Calculations on the band of the twist of CH2 bonded to C and N (mixed with the bend of OH bonded to Si; the higher in wavenumber of 2 such; one mode per cell) at the reacting site after the step O-H* + SiMe3(NC4H8) → O-SiMe2(NC4H8)* + CH4 on amorphous SiO2 with 4.1 OH/nm² (1.5 nm² cell) with r2SCAN+rVV10 (remark: not checked against measurements; one small patch, and a learned potential made the glass; the product may have lower forms) yield an infrared intensity per cell for polarization perpendicular to the surface of 11 km/mol. With r2SCAN on r2SCAN+rVV10 geometries, we obtain for an O atom (bonded to C) of intact adsorbed CO on clean amorphous Al2O3 (coverage 0.90 per nm²) (remark: one small patch, and a learned potential made the glass; less sure, as electrons probably drifted into a level that the hole pulls down) a Bader charge on O in the core-hole state, including the charge of the hole of -0.61 e and an increase in the adsorbate's Bader electron population with the core hole (an overestimate of the charge transfer) of 0.52. With LAK on r2SCAN geometries, we obtain for an In atom (neighbours O at 2.17, 2.18, 2.21, 2.21, 2.29 and 2.30 Å; nearest metal Zn at 3.02 Å; 7.31 Å from the defect) at an O vacancy holding one H (charge 0; as H on metal; the missing O was bonded to 3 In; nearest metals In at 2.1 Å, In at 2.2 Å, In at 2.3 Å, Ga at 3.0 Å and Zn at 3.4 Å) in non-crystalline In–Ga–Zn oxide with [In]:[Ga]:[Zn] = 4:2:3 (remark: not checked against measurements; a learned potential made the glass; it may ionize in a larger cell; the isotropic part lacks core polarization; this form is never the stable one in HSE06) an isotropic ¹¹⁵In HFCC of 87.0 MHz, a ¹¹⁵In hyperfine coupling tensor principal component (smallest in magnitude) of 86.0 MHz, a principal value of A(¹¹⁵In) with the second-largest magnitude of 86.0 MHz and a principal ¹¹⁵In hyperfine coupling constant of greatest magnitude of 89.0 MHz. Calculations on an O atom (neighbours Zn at 1.93 Å (which has 4 O), Zn at 2.04 Å (4 O), In at 2.21 Å (5 O), In at 2.47 Å (6 O); 2.46 Å from the defect) at an O vacancy (charge 0; the missing O was bonded to 2 In and 2 Zn; nearest metals Zn at 1.7 Å, In at 1.8 Å, In at 2.1 Å, Zn at 2.3 Å and Zn at 3.0 Å) in amorphous In-Zn mixed oxide with a molar In-to-Zn ratio of 1:1 with LAK ΔSCF on r2SCAN geometries (remark: not checked against measurements; a learned potential made the glass) yield an O 1s XPS binding energy shift vs. the mean over O atoms in the defect-free film of 0.14 eV. With harmonic transition-state theory on r2SCAN+rVV10//rev-vdW-DF2, we obtain for MoO2Cl2* → MoOCl2* + O* over Si-terminated Mo3Si(110) in the presence of 7.4 CH3 per nm² (1.35 nm² cell) (remark: the same calculation in rev-vdW-DF2 missed its lab check on clean surfaces' barriers; the layer has a lower arrangement that the search missed; the barrier may be far too high, as the path may not begin at the reactant's lowest pose; the layer rearranges into a higher form than its reference, and a lower one may exist; the barrier may be far too high, as the top wasn't joined to the reactant; no saddle, as the path falls straight to the products; may be too fast, as any rise to the separated fragments isn't counted) a log10(sr) at 300 °C, with sr the reactive sticking coefficient without blocking by the layer of 0.0. Calculations on C trapped at a vacancy of Rh in RhSi (Pnma) (C next to 4 Si and 1 Rh, host Si displaced off the lattice sites) with r2SCAN yield a shortest C-Si interatomic distance of 1.87 Å, a shortest C-Rh interatomic distance of 2.25 Å, a distance from C to the nearest ideal Rh lattice site (vacant) of 0.99 Å and a shortest C–V_Si distance of 3.2 Å. With r2SCAN+rVV10, we obtain for a Si atom (bonded to H and 3 Cl, and to O of the surface) of intact adsorbed SiHCl3 on ZrO2(-111) (monoclinic, clean surface) (coverage 0.75 per nm²) (remark: at best metastable, as a reacted form is lower) a Si–H bond length of 1.54 Å, a Si-Cl bond length (min) of 2.09 Å, a maximum bond distance r_max(Si–Cl) of 2.20 Å, a Si–O(surf) bond length of 1.70 Å and a height relative to the topmost heavy atom of the surface before adsorption of 1.2 Å. Calculations on Ta(NMe2)5 adsorbed on bare wurtzite ZnO(10-10) (coverage 0.54 per nm², intact) with r2SCAN+rVV10 yield a net QTAIM charge of the adsorbate of 0.20 e and an adsorption-induced vacuum level shift of -0.97 eV. Calculations on CH2CHCH2* → CH2CHCH* + H*, Al/Cu-terminated θ-CuAl2(101) with harmonic transition-state theory on optB88-vdW//rev-vdW-DF2 (remark: the same calculation in rev-vdW-DF2 missed its lab check on barriers) yield a log10 of the site-normalized backward rate constant in s⁻¹ at unit coverages, 300 °C of 4.0. With binary-encounter-Bethe (BEB) theory on G0W0 levels//ωB97X-D3(BJ), we obtain for gaseous ClNO2 (name: nitryl chloride) (remark: not checked against measurements) a total electron impact ionisation cross-section at 200 eV of 6.33 Å², a total electron impact ionisation cross-section at 500 eV of 3.91 Å² and a total electron impact ionisation cross-section at 1000 eV of 2.42 Å². Calculations on the reaction H2O + SnF3(OSi(OH)3) → Si(OH)4 + SnF3(OH) in aqueous solution (undissociated molecules at 1 mol/L in pure water, no explicit solvent) with ωB97M-V/SMD//B3LYP-D4 (remark: checked against only a few measurements) yield a free-energy change ΔG from reactants to products at 25 °C of -13.4 kJ mol⁻¹ and an electronic energy difference ΔEel (products minus reactants) of 8.1 kJ mol⁻¹. With rev-vdW-DF2, we obtain for a parallel bilayer of CdI2-type ZnBr2 on SnS2 in AbC AbC stacking (sites lettered from the bottom, anions in capitals, strained to a common lattice) (remark: not checked against measurements; sensitive to the choice of valence shells) an interlayer distance between facing atomic planes of 3.116 Å. With PBEsol, we obtain for Cu at the Σ11 (113)[1-10] symmetric tilt grain boundary in bcc Mo (one solute atom per 0.99 nm²) (remark: only its sign in r2SCAN was checked against measurements) a solute-induced change in the work of separation per solute atom in the Rice-Wang model, lowest-energy site on either fracture surface (negative = embrittling) of -0.52 eV. Calculations on the band of the bend of CH bonded to two C and Ru (the 3rd highest in wavenumber of 7 such; 2 modes per cell) at the reacting site after the step RuCp2 → Ru(C5H5)* + C5H5* on Ru(0001) (clean) (1.0 nm² cell) with PBEsol (remark: such values missed their lab check in r2SCAN+rVV10; the product may have lower forms) yield a harmonic freq. (intensity-weighted avg.) of 1205 1/cm. Calculations on a Ga atom (neighbours O at 1.81, 1.84, 1.86 and 1.90 Å; nearest metal Ga at 2.70 Å; 3.43 Å from the defect) at an O vacancy (charge +2; the missing O was bonded to 1 In and 2 Ga; nearest metals Ga at 2.1 Å, In at 2.1 Å, Ga at 2.2 Å, Ga at 2.6 Å and Ga at 3.4 Å) in amorphous In-Ga oxide (In:Ga = 1:2) with LAK on r2SCAN geometries (remark: such values missed their lab check; a learned potential made the glass) yield a gallium-71 quadrupolar coupling C_Q of 29.2 MHz and an EFG asymmetry parameter η of 0.29. Calculations on interstitial-type O defect near the boundary of non-crystalline Al2O3 on non-crystalline In3GaZn2O8 (2.8 Å into the amorphous In3GaZn2O8 from interface 1, bonded to 1 In + 1 O + 1 Zn at charge +2, bonded to 1 Al + 2 In + 1 Zn at charge -2) with HISS (remark: one site in one model; shallow levels aren't counted; its depth differs with its charge) yield a thermodynamically stable charge state with EF at the valence band maximum of amorphous In3GaZn2O8 of 2 e and a charge state of lowest formation energy at the conduction band minimum of amorphous In3GaZn2O8 of -2 e.